Calculated properties

## Hf adatom on Cu(100)
r²SCAN+rVV10 results
distance to the closest Cu atom at the transition state for the easiest surface hop: 2.36 Å
perpendicular height at the transition state for the most favourable hop, referenced to the clean surface's highest atom: 1.69 Å
q_Bader(TS), lowest-barrier hop: 1.08 e
magnitude of the adatom's Hirshfeld spin moment at the transition state of the lowest-barrier hop: 0.00 μ_B